DFT (PBEsol) predicts that a chlorine substitutional on selenium (Cl_Se) in tetragonal magnesium copper gallium selenide (Mg2CuGaSe4) [I-42m, No. 121] (on 1 of 20 sublattice sites) has a total magnetization of the cell of 0.926 Bohr magnetons and a maximum site-projected spin moment of 0.217 Bohr magnetons.
DFT (r2SCAN) gives a (010)-oriented surface of orthorhombic zinc vanadium oxide (ZnVO3) [Cmcm, No. 63] (5.1 Å slab) a magnetic moment of 0.20 μ_B/atom.
DFT (r2SCAN) gives an atomically thin sheet of Bi2Sb2S3Te3 an ionization potential of 5.25 eV.
hybrid DFT (HSE06) gives monoclinic hafnium vanadium oxide (HfVO4) [C2/m, No. 12] a computed largest spacing between adjacent energy levels near the Fermi level of 3.082 eV, a computed gap between the highest occupied and lowest unoccupied levels of 3.082 eV and a maximum site-projected spin moment of 0.793 Bohr magnetons.
DFT (r2SCAN) gives an indium substitutional on cadmium (In_Cd) (next to 1 S and 3 Se) in trigonal Mg2Cd2S3Se [P3m1, No. 156] (on 1 of 8 sublattice sites) (remark: doubtful: the moment doesn't fit the electron count, so bands are partly filled on this k-mesh) a computed largest spacing between adjacent energy levels near the Fermi level of 1.481 eV and a computed gap between the highest occupied and lowest unoccupied levels of 0.000 eV.
DFT (r2SCAN) gives rhombohedral lanthanum aluminum sulfide (LaAl3S6) [R3, No. 146] a bulk elastic modulus of 76 GPa.
DFT-LDA gives a neutral magnesium-on-platinum antisite defect (Mg_Pt) in orthorhombic Mg-Pt-Bi compound Mg8Pt2Bi3 [Cmmm, No. 65] (26-atom host supercell) a density of states within about 0.4 eV of the Fermi energy of 0.350 states/eV per atom.
r2SCAN+rVV10 predicts that an atomically thin sheet of orthorhombic molybdenum rhenium sulfide (MoReS4) [Pmmn, No. 59] (1-layer slab) has a density of states within about 0.2 eV of the Fermi energy of 0.535 states/eV per atom.
DFT-LDA gives Bi3As5Te6 [Pm] a volume of 28.0 Å³/atom.
DFT (r2SCAN) predicts that rhombohedral Mn-Ni compound MnNi3 (0001) [R-3m, No. 166] (10.1 Å slab) has a work function φ of 4.58 eV.
hybrid DFT (HSE06) gives epsilon-dititanium nitride (110) (6.9 Å slab) a density of states within about 0.2 eV of the Fermi energy of 0.420 states/eV per atom.
r2SCAN0 gives monoclinic CaSnP2O8 [C2/m, No. 12] a computed energy gap of 6.72 eV.
optPBE-vdW predicts that orthorhombic Mo-Ru-Pt-Ni compound Mo4RuPt2Ni [Amm2, No. 38] has a density of states within about 0.4 eV of the Fermi energy of 1.014 states/eV per atom.
vdW-DF2 gives a (010)-oriented surface of orthorhombic gallium aluminum sulfide (GaAlS3) [Pnma, No. 62] (3.6 Å slab) a CBM depth below vacuum of 4.33 eV.
DFT (PBEsol) predicts that In3Ga2Te5 [C2/m] has a density of states within about 0.4 eV of the Fermi energy of 0.412 states/eV per atom.
DFT (PBEsol) gives an iodine substitutional on sulfur (I_S) in a sheet of GaSF (on 1 of 12 sublattice sites) (remark: doubtful) a total magnetization of the cell of 0.456 Bohr magnetons and a maximum site-projected spin moment of 0.011 Bohr magnetons.